Calculated properties

ZrW₂MoN₂ in P4mm
functional: rev-vdW-DF2
density of states N(E) averaged over approximately EF ± 0.2 eV: 0.661 states/eV per atom

delafossite CuInO₂
functional: GW (G0W0@r2SCAN)
theoretical widest band gap in the vicinity of the Fermi level: 1.610 eV
theoretical E_LUMO − E_HOMO: 1.610 eV

ScHfZr6 in P-6m2, neutral Zr vacancy (site 2 of 2), 24-atom cell
functional: r2SCAN+SOC
density of states N(E) averaged over approximately EF ± 0.4 eV: 1.012 states/eV per atom

La₃ZnN in R-3c, B substitutional on N (BN), 1 out of 6
functional: HSE06 hybrid DFT
density of states N(E) averaged over approximately EF ± 0.4 eV: 0.522 states/eV per atom

LuPt2Si2 in P4/nmm, neutral Lu interstitial, 30-atom cell
functional: HISS
density of states N(E) averaged over approximately EF ± 0.4 eV: 0.256 states/eV per atom

Ta₂VFe (110) surface in Fm-3m, 6.5 Å thick film
functional: HSE06 hybrid DFT
density of states N(E) averaged over approximately EF ± 0.2 eV: 0.555 states/eV per atom

CsCuBr₃ in C222₁, neutral missing Cu atom (VCu), calculated in a cell of 40 atoms
functional: r2SCAN+D3(BJ)
remark: doubtful
cell spin magnetic moment: 1 Bohr magnetons

RhPt₂Bi₄ (001) surface in C2/m, 18.2 Å thick film
functional: vdW-DF2
remark: doubtful: it includes the strain energy of another functional's geometry
surface energy σ: 0.85 J/m2

Mg₄La₄N₄S₃O in Cm
functional: MACE-MPA-0 (machine-learned potential)
B0: 45 GPa

Pd₃Au₂AgSn₆ (100) surface in C2/m, 13.2 Å thick film
functional: DFT (PBEsol)
theoretical Eg: 0.00 eV

LaIr₆Sn₄ in P-6m2
functional: DFT (PBEsol)
density of states N(E) averaged over approximately EF ± 0.4 eV: 0.473 states/eV per atom

YAg₅Al₇ in C2, Ga substitutional on Al (GaAl) (next to 6 Ag, 7 Al and 1 Y), 1 out of 14
functional: r2SCAN meta-GGA
density of states N(E) averaged over approximately EF ± 0.4 eV: 0.241 states/eV per atom

ordered BaSe₀.₆S₀.₂Te₀.₂ in Imm2
functional: r2SCAN meta-GGA
V/N: 37.4 A^3/atom

Na₅InO₄ in Pmmn
functional: MACE-MPA-0+D3(BJ) (machine-learned potential)
ΔHf: -1.60 eV atom⁻¹

Ru4FeGa5 in P4/mmm, (110) surface, 6.3 Å film
functional: r2SCAN meta-GGA
density of states N(E) averaged over approximately EF ± 0.2 eV: 0.674 states/eV per atom
spin polarization near the Fermi level: -33.65 %
maximum local spin moment: 3.056 Bohr magnetons

ZrS₂Br₂, neutral S-on-Br antisite defect (SBr) in a sheet, calculated in a cell of 30 atoms
functional: HISS
remark: doubtful
E_vac − E_CBM: 5.67 eV

ScOCl in Pmmn, ultrathin sheet, layer number N = 1
functional: rVV10
ionization potential (IP): 8.40 eV

CsZnI3 in C2/m, (110) surface, 8.2 Å film
functional: DFT-LDA
surface energy σ: 0.19 J/m2

ScAl4N5 in Cm, neutral Al vacancy (site 1 of 4), 50-atom cell
functional: r2SCAN meta-GGA
average outward displacement of the defect's nearest neighbors: 0.249 angstrom
maximum atomic displacement in the host lattice: 0.301 angstrom

Pb₄SnSe₄Te in Cm
functional: PET-OMat-S (machine-learned potential)
B0: 39 GPa

La₂Pd₃RuGe₄ in P-4m2, neutral Ru-on-Pd antisite defect (RuPd) (5-fold site), calculated in a cell of 30 atoms
functional: optB88-vdW
density of states N(E) averaged over approximately EF ± 0.4 eV: 0.535 states/eV per atom

ordered Sr₀.₅Ca₀.₅BiO₃ in R3
functional: MACE-MPA-0 (machine-learned potential)
remark: doubtful: this method may have relaxed the cell to another structure than the given one
GH: 42.23 GPa
VRH-averaged elastic modulus E: 111.1 GPa
highest zone-center phonon frequency of the computed cell: 438.6 cm⁻¹

GaAl₆P₄As₃ in R3m, neutral Ga-on-P antisite defect (GaP) (site 4 of 4), 42-atom supercell, elemental reference states
functional: r2SCAN meta-GGA
defect formation enthalpy ΔHf: 3.77 eV

In3BiSe in P21/m, (100) surface, 19.5 Å film
functional: DFT (PBEsol)
surface energy σ: 0.48 J/m2